Computed values

ordered BaMg0.5Zn3.5 (P-4m2) by DFT (r2SCAN) → spectral position of the reflectivity minimum 530 nm, reflectivity at the dip 53 %
Cu2Mg4Zn (R-3m) by DFT (r2SCAN) → spectral position of the reflectivity minimum 660 nm, reflectivity at the dip 69 %
AmNaO2 (I41/amd) by DFT (r2SCAN) → spectral position of the reflectivity minimum 680 nm, reflectivity at the dip 0.0 %
FeMn3 (P4/mmm) by DFT (r2SCAN) → spectral position of the reflectivity minimum 470 nm, reflectivity at the dip 51 %
CaNi4Si2Sr (P-6m2) by DFT (r2SCAN) → spectral position of the reflectivity minimum 570 nm, reflectivity at the dip 43 %
Sc2RuC2 (P4/mbm) by DFT (r2SCAN) → spectral position of the reflectivity minimum 430 nm, reflectivity at the dip 45 %
HfIr6Sc (P4/mmm) by DFT (r2SCAN) → spectral position of the reflectivity minimum 450 nm, reflectivity at the dip 40 %
Al2CuTi (P4/mmm) by DFT (r2SCAN) → spectral position of the reflectivity minimum 700 nm, reflectivity at the dip 53 %